DFT results

formula & symmetry & lab value & theory & theoretical E$_{gap}$ [eV] \\
\hline
Ga2O3 & R3m & Ga2O3 (C2/m): band gap 4.9 eV (bulk) & PBEsol & 1.9 \\